| Compound | Space group | Method | Calculated electronic band gap [eV] |
|---|---|---|---|
| Li2PdZnO4 | P2/m | LDA | 0.30 |
| tetragonal Ga4NiTi5 | P4/mmm, tetragonal | r2SCAN | 0.00 |
| tetragonal Al6AgSr | P4/mmm, tetragonal | HSE12s | 0.00 |
| tetragonal SnTiPb2O6 | P4/mmm, tetragonal | HSE06 | 3.51 |